r²SCAN predicts that CoSi (cobalt monosilicide) in P63/mmc (remark: doubtful: it includes the strain energy of another functional's geometry) has an energy relative to the P213 structure of 261.9 meV/atom.